Calculated properties

Y4Ni6TlInGe8 (No. 121) by r2SCAN+rVV10 => E_f -0.58 eV/atom
ZrTiPd2, slab cut parallel to the (110) plane, about 13 Å thick (on the ordered crystal's own axes), with Zn for the outermost Pd by HSE06 => net spin moment 0.28 Bohr magnetons per atom
BaMgF4 (barium magnesium tetrafluoride) (No. 36), (010) slab, 21.9 Å film by LDA (remark: doubtful: it includes the strain energy of another functional's geometry) => γ_surf 0.41 J/m^2
Bi2S2Se, neutral Bi vacancy in a sheet, 35-atom cell, from the pure elements by HSE06 (remark: doubtful: it includes the strain energy of another functional's geometry) => formation enthalpy 4.63 eV
BaSrRhGe (No. 160), Mg-for-Sr substitution, 1 in 7 by PET-OMat-S (machine-learned potential) => substitution energy 0.59 eV
Sc2MnAgC (No. 123), neutral Ag vacancy, 30-atom cell by r2SCAN (remark: not the ground state) => average displacement of first-nearest-neighbor atoms away from the defect site -0.013 Å, largest displacement of a host atom 0.025 Å
TiTa5Ni2 (P-4m2) by EAM (force field) => Hill-averaged shear modulus GH 37.66 GPa, isotropic Young's modulus in the Voigt–Reuss–Hill (VRH) scheme 103.0 GPa, second-order elastic constant C11 270.3 GPa, second-order elastic constant C12 64.66 GPa, second-order elastic constant C13 62.31 GPa, second-order elastic constant C33 254.4 GPa
MoPtNi2 (No. 139), neutral Pt vacancy, 32-atom cell by HSE06 => density of states within about 0.4 eV of the Fermi energy 0.553 states/eV per atom
BaAgAlH6 (No. 216), Cd-for-Al substitution, 1 in 4 by PET-OMat-S (machine-learned potential) => substitution energy 1.15 eV
Hf2IrCo2, slab cut parallel to the (100) plane, about 10 Å thick (on the ordered crystal's own axes), with Fe for the outermost Co by PBEsol => average nearest-neighbor distance 2.425 Å, thickness t measured between outermost atomic centres 8.582 Å, dNN between a substituted site and the rest of the film 2.288 Å
CdHg2ZnS4 (No. 156) by PBEsol => theoretical energy separation between the highest filled and lowest empty states 0.135 eV
wurtzite GaP (P63mc), (11-20) surface, 5.7 Å film by HSE06@PBE => IP 6.12 eV; vs observed: GaP (F-43m): ionisation energy 6.05 eV
Cu2ZnSiS3Te (010) surface (No. 8), 7.5 Å film by r2SCAN => γ_surf 0.47 J/m^2
cubic perovskite BaNbO3 (No. 221), W-for-Nb substitution, 1 in 7 by HSE06 => density of states within about 0.4 eV of the Fermi energy 0.212 states/eV per atom
Ba2CaRuO6 (Fm-3m) by r2SCAN (remark: not the ground state) => volume 14.5 Å^3/atom
Cd3Hg3SeTe5 (No. 156) by Stillinger-Weber (force field) => second-order elastic constant C44 15.84 GPa, Hill-averaged Poisson ratio 0.322